DFT results

Compound	Space group	Method	Calculated band gap [eV]
Rb2PaNpTe4	P2/m	hybrid DFT (HSE06)	0.00
Ba2SiSe4	P21/m	hybrid DFT (HSE06)	3.26